Calculated properties

TaSnSe2 (space group P63/mmc)
functional: v2-sregTM
remark: doubtful
density of states within about 0.2 eV of the Fermi level: 0.403 states/eV per atom

IrCu, (110) surface slab, about 8 Å thick ({110} on the underlying tetragonal axes), with Ag for the outermost Cu
functional: r²SCAN
density of states within about 0.2 eV of the Fermi level: 1.006 states/eV per atom

ordered Hf0.5Zr0.375Ti0.125 (space group Pmn2_1, orthorhombic), (110)-oriented surface, 10.6 Å film
functional: r²SCAN
density of states within about 0.2 eV of the Fermi level: 1.279 states/eV per atom

Ru3Rh (space group Imm2, orthorhombic), (100)-oriented surface, 5.4 Å film
functional: r²SCAN+SOC
density of states within about 0.2 eV of the Fermi level: 1.446 states/eV per atom